First-principles data

[PET-MAD-S 1.6 (machine-learned potential)] Al₂PtHf₆ [P-62m, no. 189], at 6 gigapascals: V/N = 19 Å3/atom
[PET-OMat-S (machine-learned potential)] SnCd₂Se₄ [I-42m, no. 121]: elastic tensor component C44 = 18.56 GPa, ν (Hill average) = 0.277, polycrystalline longitudinal elastic wave velocity vl = 2.788 km s⁻¹, speed of sound (shear waves, polycrystal) = 1.547 km s⁻¹, ΘD (elastic) = 163.0 K
[PET-MAD-S 1.6 (machine-learned potential)] molybdenum triselenide (MoSe₃) [P6₃22, no. 182]: lowest zone-centre optic mode frequency (negative when imaginary) = -72.18 cm⁻¹
[rev-vdW-DF2] GaBNAs [P-6m2], -1% biaxial strain in the (0001) plane: E_strained − E_unstrained = 5.298 meV atom⁻¹, average in-plane normal stress (+ tensile, − compressive) = -5.278 GPa
[PBEsol] CuKS [P-6m2, no. 187] (remark: doubtful: two programs disagree under PBEsol): average κL at room temperature = 4.487 W/m·K, isotopically pure lattice thermal conductivity κ_pure at room temperature, averaged over x, y and z = 4.590 W/m·K
[LDA] Pb2HgO2Cl2 [C2/m] (remark: doubtful: it includes the strain energy of another functional's geometry): formation energy = -1.2 eV per atom
[PBEsol] Ag₂AcBS₄ [I222, no. 23], -2.4% uniaxial strain parallel to [100]: V/N = 19 Å3/atom
[PBEsol] MgSi₄ [I4/m, no. 87]: V/N = 15 Å3/atom
[revTPSS] AuTiZr [Imma, no. 74] (remark: doubtful: it includes the strain energy of another functional's geometry): formation energy = -0.3 eV per atom
[PET-MAD-S 1.6+D3(BJ) (machine-learned potential)] Hf₂S₄Br₃Cl [P1, no. 1]: bulk modulus B = 23 GPa
[PBEsol] GaRhNbLi [F-43m, no. 216] (remark: doubtful): total (electronic + ionic) dielectric constant = 38
[r2SCAN] MoGeO₂ [C2/m, no. 12], biaxial ε∥ = -1%, (010) plane: average vF = 6.517 10⁵ m/s, average in-plane normal stress (+ tensile, − compressive) = -3.006 GPa
[PBEsol] GaMnP₂O₈ [C2, no. 5]: bulk modulus B = 24 GPa
[HSE06] YLaCa₂ [P4mm, no. 99]: formation energy = 0.0 eV per atom
[r2SCAN+SOC] SnPd₂Ca [P4/mmm, no. 123]: formation energy = -0.7 eV per atom
[N12] W₂PbBaO₈ [I-4m2, no. 119]: formation energy = -2.2 eV per atom